Simulation summary

Crystal; Case; Method; Remark; TS energy vs. gas-phase reactant [eV]
CH3CH2OH* dissociation to CH3CH2O* + H* on Br/Mo(110) with 5.3 Br atoms/nm²; 1.12 nm² cell; rev-vdW-DF2; "this method missed its lab check on clean surfaces' barriers; the layer rearranges into a higher form than its reference, and a lower one may exist; any barrier to entering the layer is left out"; -0.26